{"compound": "amorphous B36Ge34Si30 oxide", "method": "r2SCAN+rVV10", "remark": "a learned potential made the glass; this method failed its lab check; its conductivities tend to be low", "harmonic (Allen-Feldman) thermal conductivity at 600 K [W m⁻¹ K⁻¹]": 0.659}
{"compound": "a-Zn0.55Sn0.3Ga0.15O1.38", "method": "r2SCAN+rVV10", "remark": "a learned potential made the glass; this method failed its lab check; its conductivities tend to be low", "harmonic (Allen-Feldman) thermal conductivity at 100 K [W m⁻¹ K⁻¹]": 0.450, "harmonic (Allen-Feldman) thermal conductivity at 150 K [W m⁻¹ K⁻¹]": 0.588, "harmonic (Allen-Feldman) thermal conductivity at 200 K [W m⁻¹ K⁻¹]": 0.681, "harmonic (Allen-Feldman) thermal conductivity at 250 K [W m⁻¹ K⁻¹]": 0.745, "harmonic (Allen-Feldman) thermal conductivity at 400 K [W m⁻¹ K⁻¹]": 0.842, "harmonic (Allen-Feldman) thermal conductivity at 500 K [W m⁻¹ K⁻¹]": 0.871}